DFT results

PBEsol on HSE06 geometries predicts that substitutional zirconium on the hafnium site (Zr_Hf) in HfO2 (space group No. 29) (charge -1, spin 1/2, about C1 symmetry, nucleus: Zr with 7 O at 2.10 to 2.29 Å, part of the defect and with the most spin) (remark: the electron may be partly the host's own) has a local spin population from Voronoi analysis of 0.363 electrons.